Ti3Mo2Al (P4/mmm) by SCAN+rVV10 (remark: doubtful: it includes the strain energy of another functional's geometry) → formation energy -0.26 eV/atom